At the PBE0-D3(BJ)//ωB97X-D3(BJ) level, the gas-phase ion-pair formation e⁻ + ZnEt2(AsH3) → ZnEt(AsH3)⁺ + C2H5⁻ + e⁻ (remark: not checked against measurements) shows a 0 K thermochemical threshold energy of 8.50 eV.
At the ωB97M-V//ωB97X-D3(BJ) level, the gas-phase ion-pair formation e⁻ + ZnMe(CF3) → Zn(CF3)⁻ + CH3⁺ + e⁻ (remark: not checked against measurements) shows a 0 K thermochemical threshold energy of 11.14 eV.
At the LC-ωPBE-D3(BJ)/SMD//B3LYP-D4 level, the aqueous reaction B(NH2)2(NHB(OH)2) + H3PO4 → B(NH2)3 + P(O)(OH)2(OB(OH)2) (undissociated molecules at 1 mol/L in pure water, no explicit solvent) (remark: checked against only a few measurements) shows a Gibbs free energy change for the reaction at 25 °C of -18.9 kJ/mol.
At the ωB97X-D3(BJ) level, gaseous W(CO)4(NH3)⁺ (doublet, cation of: amminetetracarbonyltungsten) shows a center-to-ligand d_min(W–C) of 1.995 Å, a largest W–C separation between centre and ligand of 2.069 Å, a W–N interatomic distance of 2.271 Å, a smallest C–W–C bond angle of 87 deg, a largest angle subtended at W by two C atoms of 180 deg and a smallest C–W–N bond angle of 90 deg.